Calculated properties

orthorhombic LuCuB5O10 (Ibam, No. 72)
functional: DFT (r2SCAN)
magnetisation: 0.071 T